substitutional Al on the Si site near the interface of nitrided SiO2 on 4H-SiC(11-20), 4H-SiC side, 2.1 Å from interface no. 1 by TASK (remark: one site in one model; one charge is only metastable; the same calculation in HSE06 missed its lab check) -> thermodynamic transition level ε(0/-1) relative to the 4H-SiC valence band maximum -0.02 eV